Simulation summary

crystal & space group & method & result \\
\hline
HfZrO$_4$ (HZO) & P$\bar{4}$m2 & HSE & theoretical lowest direct bandgap 6.04 eV; theoretical E$_g$ (with SOC) 5.96 eV; theoretical min. direct gap (incl. SOC) 6.04 eV \\
La$_{15}$Y$_4$Mg & P4/mmm & r²SCAN & nearest-neighbour spacing d(La–La) 3.70 Å; nearest-neighbour bond length d(La–Mg) 3.70 Å; nearest-neighbour bond length d(La–Y) 3.74 Å \\
MgHf$_4$S$_8$ & C2/m & r²SCAN & volume per atom 21.4 Å^3/atom \\
TiIrGa$_5$ & P4/mmm & r²SCAN & real permittivity ε′ at 633 nm 5.5; imaginary permittivity ε″ at 633 nm 19 \\
Li2AgSn2 & I41/amd & r²SCAN & shear modulus G 23.1 GPa; Young's modulus of elasticity 59.7 GPa; Poisson's ratio (μ) 0.29; D$_{calc}$ 5.67 g/cm^3; B 48.1 GPa; elastic anisotropy (universal index) 1.3 \\
Sr$_2$Ca$_6$P & Fm$\bar{3}$m & r²SCAN & net magnetization 0.037 T; spin polarization ratio at the Fermi level -68 % \\
Sc$_5$Co$_4$Sn & P4/mmm & r²SCAN & per-atom electron population of the occupied Sc(3d) states 2.0; mean energy of the filled scandium 3d states measured from the Fermi level -1.78 eV; per-atom electron population of the occupied Co(3d) states 7.9; mean energy of the filled cobalt 3d states measured from the Fermi level -1.79 eV; per-atom electron population of the occupied Sn(5s) states 1.4; mean energy of the filled tin 5s states measured from the Fermi level -8.07 eV \\
RuBa$_{2}$F$_{8}$ & C2/m, #12 & HSE & theoretical lowest direct bandgap 2.84 eV \\
TiTaNbW & Cmm2 & r²SCAN & theoretical bandgap energy 0.00 eV \\
LuNi$_7$O$_{12}$ & Im$\bar{3}$ & r²SCAN+U & theoretical total gap width in the non-metallic spin channel 1.95 eV \\
LaSnBi$_2$ & P4/mmm & r²SCAN+rVV10 & formation enthalpy -0.61 eV per atom \\
Ba$_2$Pd$_3$PtGa$_4$ & P$\bar{4}$m2 & r²SCAN & K$_0$ 76 GPa \\
Pd$_2$Pt$_3$Zn$_2$ & C2/m & r²SCAN & optical reflectivity R at 450 nm 58 %; optical reflectivity R at 550 nm 64 %; optical reflectivity R at 633 nm 68 %; optical reflectivity R at 650 nm 69 % \\
Au3NbTe4 & P-43m & r²SCAN+rVV10 & shear modulus G 18.6 GPa; Young's modulus of elasticity 47.0 GPa; Poisson's ratio (μ) 0.27; D$_{calc}$ 8.29 g/cm^3; B 33.5 GPa; elastic anisotropy (universal index) 0.03 \\
Na$_4$BaCu$_3$F$_{12}$ & Im$\bar{3}$ & r²SCAN & ΔE$_{hull}$ 25 meV atom⁻¹; cohesive energy of the solid 4.07 eV per atom; D$_{calc}$ 4.17 g/cm^3 \\
BaAu$_2$SiTe$_4$ & I222 & r²SCAN+rVV10 & Te-site V$_{zz}$ -41.2 ×10²¹ V/m²; η$_Q$(Te) 0.90 \\
MgV2(PO4)2 & C2/c & r²SCAN+U & Mg-site V$_{zz}$ 1.07 ×10²¹ V/m²; η$_Q$(Mg) 0.51; magnitude of the Mg quadrupole coupling constant 5.14 MHz; highest zero-field quadrupole resonance frequency of the Mg nuclei 1.47 MHz \\
Hf$_5$ZrZn$_4$ & P4/mmm & r²SCAN & mean Bader atomic volume of hafnium 18.5 Å3; mean Bader atomic volume of zirconium 19.4 Å3; mean Bader atomic volume of zinc 19.0 Å3 \\
Mg6PdAg2 & P-3m1 & r²SCAN & imaginary part of the dielectric constant due to interband transitions at 3 eV 5.7; imaginary part of the dielectric constant due to interband transitions at 5 eV 1.8 \\
Y$_3$Pt$_8$Ag & R3m & r²SCAN & Drude plasma energy ħΩ_p 4.00 eV; root mean square (RMS) electron velocity on the Fermi surface 4.75 ×10⁵ m/s; product of resistivity and mean free path 15.3 ×10⁻¹⁶ Ω m²; ħω_p,min 3.93 eV; max. plasma freq. 4.13 eV; ρ × λ (best axis) 15.1 ×10⁻¹⁶ Ω m² \\
Ca$_2$SiS$_4$ (calcium thiosilicate) & Ama2 & r²SCAN & band gap pressure coefficient -53.0 meV/GPa; theoretical band-gap deformation potential dE_g/d ln V 2.19 eV; theoretical V(∂E$_g$^dir/∂V) 0.20 eV; B 41.3 GPa \\
KBS$_4$O$_{12}$Cl$_4$ & Cc & r²SCAN & K-site V$_{zz}$ -0.97 ×10²¹ V/m²; η$_Q$(K) 0.84; magnitude of the K quadrupole coupling constant 1.41 MHz; highest zero-field quadrupole resonance frequency of the K nuclei 0.782 MHz; B-site V$_{zz}$ -0.105 ×10²¹ V/m²; η$_Q$(B) 0.44 \\
KSe$_2$Br$_4$ & P1 & HSE & theoretical bandgap energy 2.59 eV \\
Ba$_2$CuAu$_3$Sb$_4$ & P$\bar{4}$m2 & r²SCAN+rVV10 & Drude plasma energy ħΩ_p 4.14 eV; root mean square (RMS) electron velocity on the Fermi surface 6.98 ×10⁵ m/s; product of resistivity and mean free path 21.5 ×10⁻¹⁶ Ω m²; ħω_p,min 2.29 eV; max. plasma freq. 4.80 eV; ρ × λ (best axis) 16.3 ×10⁻¹⁶ Ω m² \\